DFT results

PBEsol run on Rh2CoNi2Al5 (space group C2/m, #12), (100) slab, 5.9 Å film finished: surface energy = 2.0 J/m2